Computed values

According to time-dependent LDA, Ca4 Mn1 O5 (C2/m) has an energy of the dominant peak in the electron energy-loss spectrum from time-dependent DFT of 36.7 eV.